DFT results

When interstitial N in 3C-SiC in F-43m (3C polytype, charge 0, spin 1/2, about C2v symmetry, nucleus: C with 4 Si at 1.85 to 1.89 Å, 2.79 Å from the atom with the most spin, mean of 4 alike) is calculated with PBEsol on HSE06 geometries, the ¹³C isotropic hyperfine parameter a_iso is 15.3 MHz, the ¹³C anisotropic hyperfine parameter b (A∥ = a + 2b) is 2.85 MHz and the spin density integrated over the atom's Voronoi cell is 0.027 electrons.